First-principles data

CCSD(T)//ωB97X-D3(BJ) gives the gas-phase dissociative electron attachment e⁻ + allyl → CH2=C=CH2 + H⁻ (parent molecule: allyl radical) (remark: not checked against measurements) a thermochemical reaction threshold ΔE(0 K) of 1.68 eV.
DFT-r2SCAN gives H_i in a-In-Ga-Zn-O (In:Ga:Zn = 1:4:1) (174-atom supercell, sample 5) (remark: a learned potential made the glass; the activation energy is too high, to judge by measurements) a long-range diffusion barrier relative to the most stable site, q = +1 of 1.52 eV.
rev-vdW-DF2//r2SCAN+rVV10 gives initially clean m-ZrO$_2$(-111) with an adsorbed HBr density of 10.5 × 10¹⁴ cm⁻² (surface unit cell of 1.33 nm²) (remark: a rebuilt layer, which a real surface needn't reach) a ΔV$_{vac}$ relative to the unmodified surface, referenced to the bulk-like potential in the slab interior of 1.54 eV.
r2SCAN+rVV10//rev-vdW-DF2 predicts that the elementary step Si$_2$H$_6$* + * → SiH$_3$SiH$_2$* + H* on TaSi$_2$(10-12) with Si termination (remark: not checked against measurements; an adsorbate has partly split) has a reaction energy for separately adsorbed reactants and products of -0.55 eV.
DFT-r2SCAN predicts that W solute at the Σ17 (530)[001] symmetrical tilt GB in bcc Mo (0.87 nm² per solute atom) (remark: not checked against measurements) has a ΔE$_{seg}$,FS from substitutional bulk Mo, minimum-energy site on either fracture surface, negative if bound of 0.01 eV.
r2SCAN ΔSCF gives the O atom (of those within 4 Å) whose 1s level changes most at an O vacancy (charge 0) in amorphous InGaZnO$_4$ (remark: not checked against measurements; a learned potential made the glass; some sites may ionize in a larger cell; some sites include a lasting rearrangement of the glass) an average O 1s binding energy shift of 64 sites with respect to the O average in the defect-free film of -0.07 eV, an O 1s BE shift vs. the defect-free film's O mean (lowest of 64 sites) of -1.21 eV, an O 1s chemical shift with respect to the average O 1s binding energy in the defect-free film, highest of 64 sites of 1.06 eV, a 1σ scatter in ΔE$_B$(O 1s) over 64 sites of 0.47 eV, a mean O 1s binding-energy shift of the 3 sites coordinated by 2 Ga and 1 Zn, referenced to the mean for O in the defect-free film of 0.44 eV and a mean O 1s binding-energy shift of the 6 sites coordinated by 1 Ga and 2 Zn, referenced to the mean for O in the defect-free film of -0.36 eV.
r2SCAN-D4//PBE0-D3(BJ) gives the gas-phase reaction BMe2(NEtMe) → BHMe2 + MeN=CHMe (remark: not checked against measurements) a one-step enthalpic barrier at 298 K of 215.2 kJ mol⁻¹.
ωB97M(2)//PBE0-D3(BJ) gives the gas-phase reaction Pt(CH3)3Cp → Pt(CH3)2 + cyclo[CH(CH3)CHCHCHCH] (remark: not checked against measurements) a Δ$_r$H(298 K) of 171.7 kJ mol⁻¹.